DFT results

Task: estimate the r2SCAN+U+rVV10 result for CrNbO$_5$ (P2$_1$/c, no. 14).
Answer: volumetric mass density 4.17 g cm⁻³ and E$_{compound}$ − E$_{competing}$ phases 78 meV per atom

Q: What does r²SCAN give for O$_4$PtTi (P2$_1$/c, no. 14) (no spin)?
A: The volumetric mass density is 8.03 g cm⁻³ and the cohesive energy per atom is 5.59 eV/atom.

Q: What does r2SCAN+rVV10 give for MgSO$_3$·5H$_2$O (P$\bar{1}$, no. 2)?
A: The volumetric mass density is 1.93 g cm⁻³, the E$_{compound}$ − E$_{competing}$ phases is 36 meV per atom and the cohesive energy per atom is 3.87 eV/atom.

Q: What does GGA-PBEsol give for CoPd$_2$Te$_2$ (C2, no. 5)?
A: The volumetric mass density is 9.08 g cm⁻³, the E$_{compound}$ − E$_{competing}$ phases is 125 meV per atom and the DOS at E$_F$ is 0.74 per eV per atom.

Q: What does r2SCAN+rVV10 give for GaSb$_3$SnZn (I$\bar{4}$, no. 82)?
A: The volumetric mass density is 5.68 g cm⁻³, the E$_{compound}$ − E$_{competing}$ phases is 3 meV per atom and the cohesive energy per atom is 2.88 eV/atom.

Q: What does r²SCAN give for Cu$_4$Si$_3$ (R$\bar{3}$m, no. 166)?
A: The volumetric mass density is 5.67 g cm⁻³, the E$_{compound}$ − E$_{competing}$ phases is 66 meV per atom, the cohesive energy per atom is 4.22 eV/atom and the DOS at E$_F$ is 0.17 per eV per atom.

Task: estimate the r2SCAN+U result for Cu$_3$O$_4$V (I$\bar{4}$2m, no. 121).
Answer: volumetric mass density 5.52 g cm⁻³

Task: estimate the r2SCAN+rVV10 result for FSe$_2$Y (P4/nbm, no. 125).
Answer: volumetric mass density 4.97 g cm⁻³, E$_{compound}$ − E$_{competing}$ phases 116 meV per atom and cohesive energy per atom 4.98 eV/atom

Q: What does r²SCAN give for O$_6$RuY$_2$Zn (P2$_1$/c, no. 14)?
A: The volumetric mass density is 5.62 g cm⁻³, the E$_{compound}$ − E$_{competing}$ phases is 111 meV per atom and the cohesive energy per atom is 5.85 eV/atom.

Q: What does r²SCAN give for Pd3Au5 (P-6m2)?
A: The volumetric mass density is 16.36 g cm⁻³, the E$_{compound}$ − E$_{competing}$ phases is 41 meV per atom, the cohesive energy per atom is 3.74 eV/atom and the DOS at E$_F$ is 0.40 per eV per atom.

Q: What does r²SCAN give for AuSrTa$_3$ (Pmma, no. 51)?
A: The volumetric mass density is 11.57 g cm⁻³, the E$_{compound}$ − E$_{competing}$ phases is 89 meV per atom, the cohesive energy per atom is 6.06 eV/atom and the DOS at E$_F$ is 0.93 per eV per atom.

Task: estimate the r²SCAN result for Al$_2$KO$_6$Sb (C2/m, no. 12).
Answer: volumetric mass density 4.20 g cm⁻³, E$_{compound}$ − E$_{competing}$ phases 18 meV per atom and cohesive energy per atom 5.29 eV/atom